Calculated properties

At the r²SCAN+rVV10 level, a shorted capacitor of polar (Pca21) ZrO2 (001) between W(110) electrodes (8 cation planes thick, bcc W strained to fit the film, abrupt single-domain model, polarization counted from cubic fluorite, with 1/2 O removed and 1/2 F added for each outermost cation at its top interface, polarized away from the top interface, at the interface that the polarization points toward) (remark: not checked against measurements) shows an areal density of O(film)–W(electrode) contacts of 8.8 per nm², a shortest contact distance between film O and electrode W atoms of 2.01 Å, a mean contact distance d(O_film–W_electrode) of 2.08 Å, an areal density of Zr(film)–W(electrode) contacts of 28.8 per nm², a shortest contact distance between film Zr and electrode W atoms of 2.83 Å and a mean contact distance d(Zr_film–W_electrode) of 3.25 Å.